Computed values

compound; case; theory; remark; standard Gibbs energy change at 25 °C [kJ/mol]
aqueous conversion of [B(C3H3O4)(OH)2(H2O)] (tetrahedral, singlet, ligand bound by 1 carboxyl O, protonated at carboxyl O) to [B(C3H2O4)(OH)] (trigonal planar, singlet, ligand bound by 2 carboxyl O); "balanced by liquid water; ligand, in any protonation state: malonate"; LC-ωPBE-D3(BJ)/SMD//B3LYP-D4 with no outer waters; not checked against measurements; -11.8
aqueous conversion of [Co(C2H7NO)(H2O)4]³⁺ (octahedral, singlet, ligand bound by 1 alcohol OH and 1 amine N, protonated at coordinated alcohol O) to [Co(C2H7NO)(H2O)5]³⁺ (octahedral, singlet, ligand bound by 1 amine N, protonated at alcohol O); "balanced by liquid water; ligand, in any protonation state: ethanolamine"; r2SCAN-D4/SMD//B3LYP-D4 with no outer waters; not checked against measurements; 16.1
the aqueous conversion of [Hg(C5H7O2)(H2O)]⁺ (linear, singlet, ligand bound by 1 C) to [Hg(C5H7O2)(H2O)2]⁺ (T-shaped, singlet, ligand bound by 1 C); "balanced by liquid water; ligand, in any protonation state: acetylacetonate"; r2SCAN-D4/SMD//B3LYP-D4 with no outer waters; not checked against measurements; 1.0
aqueous conversion of [Cu(CH3O3S)(H2O)3] (roughly tetrahedral, singlet, ligand bound by 1 sulfuryl O) to [Cu(CH3O3S)(H2O)] (linear, singlet, ligand bound by 1 sulfuryl O); "balanced by liquid water; ligand, in any protonation state: methanesulfonate"; PBE0-D3(BJ)/SMD//B3LYP-D4 with no outer waters; not checked against measurements; -11.8
aqueous conversion of [Co(C2O4)(OH)(H2O)3]⁻ (octahedral, quartet, ligand bound by 2 carboxyl O) to [Co(C2O4)(OH)(H2O)2]⁻ (trigonal bipyramidal, quartet, ligand bound by 2 carboxyl O); "balanced by liquid water; ligand, in any protonation state: oxalate"; r2SCAN-D4/SMD//B3LYP-D4 with no outer waters; not checked against measurements; 6.9
aqueous conversion of [Sn(C5H7O2)(H2O)2]⁺ (distorted seesaw, singlet, ligand bound by 2 carbonyl O) to [Sn(C5H7O2)(H2O)3]⁺ (square pyramidal, singlet, ligand bound by 2 carbonyl O); "balanced by liquid water; ligand, in any protonation state: acetylacetonate"; PBE0-D3(BJ)/SMD//B3LYP-D4 with no outer waters; not checked against measurements; 16.8
aqueous conversion of [Ga(C3H3O4)(H2O)5]²⁺ (octahedral, singlet, ligand bound by 1 carboxyl O, protonated at carboxyl O) to [Ga(C3H3O4)(H2O)4]²⁺ (octahedral, singlet, ligand bound by 2 carboxyl O, protonated at carboxyl O); "balanced by liquid water; ligand, in any protonation state: malonate"; ωB97M-V/SMD//B3LYP-D4 with no outer waters; not checked against measurements; 4.7
transformation of the singlet [ZrCl2(OH)3(H2O)]⁻ octahedron into the singlet [ZrCl2(OH)3]⁻ trigonal bipyramid with water as solvent; liquid water as the balancing species; ωB97M-V/SMD//B3LYP-D4 with no outer waters; not checked against measurements; 17.2
octahedral-to-trigonal-bipyramidal coordination change from singlet [Ca(NH3)(OH)(H2O)4]⁺ to singlet [Ca(NH3)(OH)(H2O)3]⁺ in water; liquid water as the balancing species; LC-ωPBE-D3(BJ)/SMD//B3LYP-D4 with no outer waters; not checked against measurements; 13.3
aqueous conversion of [Ru(C2H4NO2)(H2O)4]⁺ (octahedral, singlet, ligand bound by 1 amine N and 1 carboxyl O) to [Ru(C2H4NO2)(H2O)5]⁺ (octahedral, singlet, ligand bound by 1 amine N); "balanced by liquid water; ligand, in any protonation state: glycinate"; PBE0-D3(BJ)/SMD//B3LYP-D4 with no outer waters; not checked against measurements; 36.9
aqueous conversion of [Mg(HPO4)(H2O)5] (octahedral, singlet, ligand bound by 1 phosphoryl O, protonated at phosphoryl O) to [Mg(HPO4)(H2O)4] (trigonal bipyramidal, singlet, ligand bound by 1 phosphoryl O, protonated at phosphoryl O); "balanced by liquid water; ligand, in any protonation state: phosphate"; r2SCAN-D4/SMD//B3LYP-D4 with no outer waters; not checked against measurements; 19.2
aqueous conversion of [VO(OH)3] (tetrahedral, singlet) to [VO(OH)3(H2O)] (trigonal bipyramidal, singlet); liquid water as the balancing species; ωB97M-V/SMD//B3LYP-D4 with no outer waters; not checked against measurements; 16.4
the aqueous conversion of [SnCl(H2O)5]³⁺ (octahedral, singlet) to [SnCl(H2O)6]³⁺ (pentagonal bipyramidal, singlet); balanced by liquid water; ωB97M-V/SMD//B3LYP-D4 with no outer waters; not checked against measurements; 12.2
aqueous conversion of [Hf(C6H4O2)(OH)3(H2O)]⁻ (distorted octahedral, singlet, ligand bound by 2 phenolic O) to [Hf(C6H4O2)(OH)3(H2O)2]⁻ (pentagonal bipyramidal, singlet, ligand bound by 2 phenolic O); "balanced by liquid water; ligand, in any protonation state: catecholate"; r2SCAN-D4/SMD//B3LYP-D4 with no outer waters; not checked against measurements; 19.4
aqueous conversion of [Pt(SO4)(H2O)3] (square planar, singlet, ligand bound by 1 sulfuryl O) to [Pt(SO4)(H2O)2] (square planar, singlet, ligand bound by 2 sulfuryl O); "balanced by liquid water; ligand, in any protonation state: sulfate"; PBE0-D3(BJ)/SMD//B3LYP-D4 with no outer waters; not checked against measurements; 10.1
aqueous conversion of [Al(C2H7O7P2)(H2O)4]²⁺ (octahedral, singlet, ligand bound by 2 phosphoryl O, protonated at alcohol O and phosphoryl O ×3) to [Al(C2H7O7P2)(H2O)5]²⁺ (octahedral, singlet, ligand bound by 1 phosphoryl O, protonated at alcohol O and phosphoryl O ×3); "balanced by liquid water; ligand, in any protonation state: 1-hydroxyethane-1,1-diphosphonate"; LC-ωPBE-D3(BJ)/SMD//B3LYP-D4 with no outer waters; not checked against measurements; 1.5
aqueous conversion of [Y(H3SiO4)(H2O)7]²⁺ (dodecahedral, singlet, ligand bound by 1 O, protonated at O ×3) to [Y(H3SiO4)(H2O)8]²⁺ (tricapped trigonal prismatic, singlet, ligand bound by 1 O, protonated at O ×3); "balanced by liquid water; ligand, in any protonation state: silicate"; r2SCAN-D4/SMD//B3LYP-D4 with no outer waters; not checked against measurements; 25.2
aqueous conversion of [Hg(C2O4)(H2O)3] (distorted square pyramidal, singlet, ligand bound by 2 carboxyl O) to [Hg(C2HO4)(OH)] (linear, singlet, ligand bound by 1 carboxyl O, protonated at carboxyl O); "balanced by liquid water; ligand, in any protonation state: oxalate"; LC-ωPBE-D3(BJ)/SMD//B3LYP-D4 with no outer waters; not checked against measurements; -13.5
aqueous conversion of [Cu(C2H4N4)(OH)(H2O)3]⁺ (square pyramidal, doublet, ligand bound by 1 ring N, protonated at ring N) to [Cu(C2H3N4)(H2O)4]⁺ (square pyramidal, doublet, ligand bound by 1 ring N); "balanced by liquid water; ligand, in any protonation state: 3-amino-1,2,4-triazole"; PBE0-D3(BJ)/SMD//B3LYP-D4 with no outer waters; not checked against measurements; 8.0
aqueous conversion of [Hg(C3H4N2)(H2O)5]²⁺ (distorted octahedral, singlet, ligand bound by 1 ring N, protonated at ring N) to [Hg(C3H4N2)(H2O)3]²⁺ (seesaw, singlet, ligand bound by 1 ring N, protonated at ring N); "balanced by liquid water; ligand, in any protonation state: imidazole"; r2SCAN-D4/SMD//B3LYP-D4 with no outer waters; not checked against measurements; 0.5
aqueous conversion of [Sn(C6H6O7)(OH)2(H2O)2] (distorted octahedral, singlet, ligand bound by 1 alcohol O and 1 carboxyl O, protonated at carboxyl O ×2) to [Sn(C6H6O7)(OH)2(H2O)] (octahedral, singlet, ligand bound by 1 alcohol O and 2 carboxyl O, protonated at carboxyl O ×2); "balanced by liquid water; ligand, in any protonation state: citrate"; r2SCAN-D4/SMD//B3LYP-D4 with no outer waters; not checked against measurements; 13.8
aqueous conversion of [Si(C3H2O4)2(OH)(H2O)]⁻ (octahedral, singlet, ligand bound by 4 carboxyl O) to [Si(C3H2O4)(C3H3O4)(OH)2]⁻ (trigonal bipyramidal, singlet, ligand bound by 3 carboxyl O, protonated at carboxyl O); "balanced by liquid water; ligand, in any protonation state: malonate"; LC-ωPBE-D3(BJ)/SMD//B3LYP-D4 with no outer waters; not checked against measurements; -9.3
aqueous conversion of [MoO(OH)3(H2O)] (distorted trigonal bipyramidal, doublet) to [MoO(OH)3(H2O)2] (octahedral, doublet); liquid water as the balancing species; ωB97M-V/SMD//B3LYP-D4 with no outer waters; not checked against measurements; 12.3
aqueous conversion of [BiF3(H2O)2] (distorted square pyramidal, singlet) to [BiF3] (trigonal pyramidal, singlet); liquid water as the balancing species; ωB97M-V/SMD//B3LYP-D4 with no outer waters; not checked against measurements; 0.2
the aqueous conversion of [In(H3SiO4)2(H2O)4]⁺ (octahedral, singlet, ligand bound by 2 O, protonated at O ×6) to [In(H3SiO4)2(H2O)5]⁺ (pentagonal bipyramidal, singlet, ligand bound by 2 O, protonated at O ×6); "balanced by liquid water; ligand, in any protonation state: silicate"; r2SCAN-D4/SMD//B3LYP-D4 with no outer waters; not checked against measurements; 19.5
the aqueous conversion of [Fe(C4H3O6)(H2O)3] (octahedral, sextet, ligand bound by 1 alcohol O and 2 carboxyl O, protonated at alcohol O) to [Fe(C4H4O6)(OH)(H2O)2] (octahedral, sextet, ligand bound by 1 alcohol OH and 2 carboxyl O, protonated at alcohol O and coordinated alcohol O); "balanced by liquid water; ligand, in any protonation state: L-tartrate"; r2SCAN-D4/SMD//B3LYP-D4 with no outer waters; not checked against measurements; 13.6
the aqueous conversion of [Hf(C6H6O7)(H2O)5]²⁺ (dodecahedral, singlet, ligand bound by 1 alcohol OH and 2 carboxyl O, protonated at carboxyl O and coordinated alcohol O) to [Hf(C6H6O7)(H2O)5]²⁺ (square antiprismatic, singlet, ligand bound by 1 alcohol O and 2 carboxyl O, protonated at carboxyl O ×2); ligand, in any protonation state: citrate; PBE0-D3(BJ)/SMD//B3LYP-D4 with no outer waters; not checked against measurements; -3.6
aqueous conversion of [YCl(H2O)7]²⁺ (dodecahedral, singlet) to [YCl(H2O)6]²⁺ (capped octahedral, singlet); liquid water as the balancing species; ωB97M-V/SMD//B3LYP-D4 with no outer waters; not checked against measurements; 10.4
aqueous conversion of [Cu(C2H4NO2)(H2O)] (distorted T-shaped, singlet, ligand bound by 1 amine N and 1 carboxyl O) to [Cu(C2H4NO2)(H2O)2] (T-shaped, singlet, ligand bound by 1 amine N); "balanced by liquid water; ligand, in any protonation state: glycinate"; r2SCAN-D4/SMD//B3LYP-D4 with no outer waters; not checked against measurements; 13.4
aqueous conversion of [Ba(C5H7O2)(H2O)7]⁺ (distorted tricapped trigonal prismatic, singlet, ligand bound by 2 carbonyl O) to [Ba(C5H7O2)(H2O)6]⁺ (dodecahedral, singlet, ligand bound by 2 carbonyl O); "balanced by liquid water; ligand, in any protonation state: acetylacetonate"; r2SCAN-D4/SMD//B3LYP-D4 with no outer waters; not checked against measurements; 1.8
aqueous conversion of [Hf(C2H4NO2)(OH)5]²⁻ (pentagonal bipyramidal, singlet, ligand bound by 1 amine N and 1 carboxyl O) to [Hf(C2H4NO2)(OH)5]²⁻ (octahedral, singlet, ligand bound by 1 amine N); ligand, in any protonation state: glycinate; ωB97M-V/SMD//B3LYP-D4 with no outer waters; not checked against measurements; 9.0
the aqueous conversion of [TiF2(OH)2(H2O)2] (distorted octahedral, singlet) to [TiOF2(H2O)2] (square pyramidal, singlet); balanced by liquid water; LC-ωPBE-D3(BJ)/SMD//B3LYP-D4 with no outer waters; not checked against measurements; 8.1